Calculated properties

[r2SCAN meta-GGA] Cd3Hg2Se5 (R3m), +1% biaxial strain in (10-10), no Poisson relaxation: mean distance to the nearest neighbour = 2.677 Å, shortest distance from Hg to its first shell of neighbours = 2.689 Å, longest distance from Hg to its first shell of neighbours = 2.695 Å
[DFT (PBEsol)] RbK4AgSb2 (R-3m): volume = 37 Å³/atom
[DFT-LDA] Cs3Au2Br (Immm), at 3 GPa (remark: doubtful: it relaxed to a cell whose proportions differ from the given one's by over 8%): volume = 34 Å³/atom
[DFT-LDA] Y2Si (R-3m): volume = 28 Å³/atom
[MACE-MPA-0 (machine-learned potential)] Nb2Os3Sn2 (R3m): volume = 18 Å³/atom
[DFT (PBEsol)] FrPdS2 (Cmcm): density of states within about 0.2 eV of the Fermi level = 0.715 states/eV per atom
[DD-r2SCANH] GaAlN2 (I-42d), under biaxial strain of -1.5% in the (001) plane: calculated smallest direct gap = 4.973 eV
[r2SCAN meta-GGA] Cu2AlGaSe4 (I-4): volume = 22 Å³/atom